Calculated properties

## a-InGaZnO4 (low density, 5.53 g/cc), O atom (neighbours Ga at 1.90 Å (which has 4 O), Zn at 2.09 Å (4 O), In at 2.14 Å (4 O), In at 2.58 Å (6 O); 4.12 Å from the defect) at an O vacancy holding one H (charge 0; as H on metal; the missing O was bonded to 1 In, 1 Ga and 1 Zn; nearest metals Zn at 1.8 Å, In at 2.4 Å, Ga at 2.8 Å, In at 3.2 Å and Zn at 3.4 Å)
LAK on r²SCAN geometries results
remark: a learned potential made the glass; it may ionize in a larger cell; this form is never the stable one in HSE06
net s spin on the atom (in its PAW sphere): 0.008 electrons
net p spin on the atom (in its PAW sphere): 0.050 electrons